Calculated properties

Task: estimate the PBE+D3(BJ) result for the (110) surface of 3C-SiC (space group F-43m) (10.8 Å film, hydrogen-capped) (remark: doubtful: it includes the strain energy of another functional's geometry).
Answer: γ (relative to bulk and molecular H2) 0.194 J m-2

Q: What does PBE+D3(BJ) give for Sb8Te4SeS7 (space group Pm)?
A: The average distance from Se to its 2 nearest neighbors is 2.718 Å and the average distance from Te to its 2 nearest neighbors is 2.940 Å.

Task: estimate the DFT-PBE result for a 2D slab of Sc4SeTe4S.
Answer: average distance from each atom to its closest neighbor 2.717 Å, thickness t measured between outermost atomic centres 7.036 Å, a-axis lattice constant 3.827 Å, b-axis lattice constant 14.50 Å, average distance from Te to its 3 nearest neighbors 2.922 Å and average distance from S to its 3 nearest neighbors 2.520 Å

Q: What does RPBE give for LiCuAl10O16 (space group P2/m, no. 10)?
A: The computed band gap is 0.69 eV.

Task: estimate the DFT-PBEsol result for Pb substituting for Tl in Pt5TlSi (space group P4/mmm) (under +2.25% of biaxial strain in the (001) plane (on the ordered crystal's own axes), 1 in 4).
Answer: a-axis lattice constant 4.048 Å, c 6.970 Å, average bond length at the dopant site (12 nearest neighbors) 2.897 Å and relative change in mean atomic volume 0.184 %

Task: estimate the r2SCAN+rVV10 result for a 2D slab of 4H-PbI2 (space group P63mc, no. 186) (layer count 2).
Answer: cleaving energy 0.18 J m-2

Task: estimate the DFT-PBEsol result for the (11-20) surface of In3Al2P3As2 (space group R3m) (6.1 Å film).
Answer: ionisation energy 5.34 eV

Task: estimate the DFT-PBEsol result for an iron-on-nickel substitution (site 3 of 3) in NiCu (space group P-6m2, no. 187) (dopant: Fe, 6.67%).
Answer: a-axis lattice constant 2.474 Å, c 20.51 Å and average bond length at the dopant site (12 nearest neighbors) 2.497 Å

Task: estimate the MACE-MPA-0 (machine-learned potential) result for the (100) facet of ordered TiGe0.5Si1.5 (space group C2, no. 5) (slab thickness = 8.4 Å).
Answer: γ_surf 1.67 J m-2

Task: estimate the DFT-HSE06 result for ordered GaSe0.5S0.5 (space group P3m1, no. 156).
Answer: computed band gap 2.01 eV

Task: estimate the DFT-PBE result for beta-Ag2Te (remark: doubtful).
Answer: DOS near EF (about ±0.4 eV) 0.079 states/eV per atom

Task: estimate the MACE-MPA-0 (machine-learned potential) result for tetragonal perovskite SrHfO3.
Answer: mean atomic volume 13.9 Å³/atom

Q: What does DFT-PBEsol give for GaAl4Sb5 (space group Imm2)?
A: The a-axis lattice constant is 4.360 Å, the b-axis lattice constant is 21.77 Å, the c is 6.151 Å, the theoretical density is 4.473 g/cc, the average distance from each atom to its closest neighbor is 2.662 Å and the shortest nearest-neighbor distance is 2.651 Å.

Q: What does DFT-PBE give for ordered Sn0.5Si0.5C (space group P3m1, no. 156)?
A: The a-axis lattice constant is 3.347 Å and the c is 11.03 Å.

Task: estimate the DFT-PBEsol result for Sc2InAl2N5 (space group C2/m, no. 12).
Answer: static k value 38.9

Q: What does PBE+D3(BJ) give for HfZrSe2Te2 (space group C2/m)?
A: The average layer-to-layer distance is 6.418 Å.

Q: What does PBE+D3(BJ) give for a 2D slab of Fe2AsCl (space group P4mm, no. 99) (1L nanosheet)?
A: The average distance from each atom to its closest neighbor is 2.436 Å, the thickness t measured between outermost atomic centres is 3.483 Å and the a-axis lattice constant is 3.432 Å.

Q: What does DFT-PBEsol give for Au4Pb2As2PSb (space group Cm, no. 8) (remark: doubtful: the cell and its end members may not have kept one structure)?
A: The energy of mixing ΔE_mix (reference states: Au4Pb2P3Sb and Au4Pb2As3Sb, both in space group Cm) is 4.634 meV per atom.

Q: What does DFT-PBEsol give for an arsenic-on-antimony substitution (next to 4 Ga) in Ga3Al3P4Sb2 (space group Pmm2, no. 25) (sublattice concentration 1/4)?
A: The a-axis lattice constant is 3.985 Å, the b-axis lattice constant is 11.98 Å, the c is 5.628 Å, the average bond length at the dopant site (4 nearest neighbors) is 2.468 Å and the relative change in mean atomic volume is -1.866 %.

Task: estimate the DFT-PBEsol result for Ge4SnSiN8 (space group R3m, no. 160).
Answer: mean atomic volume 10.2 Å³/atom

Q: What does DFT-PBEsol give for MgPdPt2N3F3 (space group Pm, no. 6)?
A: The DOS near EF (about ±0.4 eV) is 0.365 states/eV per atom.

Task: estimate the DFT (LDA) result for the neutral aluminum vacancy in LaYAl2O6 (space group R32, no. 155) (40-atom host supercell).
Answer: total spin magnetic moment of the cell 2.967 μB and maximum spin magnetic moment on a single atom 0.318 μB

Task: estimate the DFT-PBE result for the (100) facet of ordered PtGe0.5Si0.5 (space group Pmn21, no. 31) (slab thickness = 5.5 Å) (remark: doubtful: it includes the strain energy of another functional's geometry).
Answer: γ_surf 1.34 J m-2

Task: estimate the DFT-PBEsol result for the (010) facet of Hf3Zr3SiC2N3 (space group Cm, no. 8) (slab thickness = 5.0 Å).
Answer: γ_surf 3.36 J m-2